DFT results

r2SCAN run on cubic Pd₂CaLiH₆ in Fm-3m finished: logarithmic moment ω_log of the Eliashberg spectral function at the r2SCAN level = 57.2 meV, London magnetic penetration depth of the defect-free crystal from r2SCAN = 39 nm, coherence length ξ of the defect-free superconductor calculated with the r2SCAN functional = 784 nm, spread of SC gap Δ(k) over the FS, r2SCAN = 33 %, electron–phonon coupling constant times mean square phonon energy in r2SCAN = 3906 meV², μ₀H_c(0 K) = 9 mT
r2SCAN run on Mg3GaN in Pm-3m finished: logarithmic moment ω_log of the Eliashberg spectral function at the r2SCAN level = 23.5 meV, electron–phonon coupling constant times mean square phonon energy in r2SCAN = 315 meV²